Calculated properties

Q: What does BEEF-vdW give for the Mn-Fe-Pt-Ni compound Mn$_{2}$FePtNi$_{8}$ (Cm) (under biaxial strain of +1.6% in the (100) plane)?
A: The magnetic moment per atom is 1.23 μB/atom.

Task: estimate the revTPSS result for mercury chromium aluminum oxide (Hg$_{2}$CrAl$_{3}$O$_{8}$) (R$\bar{3}$m).
Answer: magnetic moment per atom 0.21 μB/atom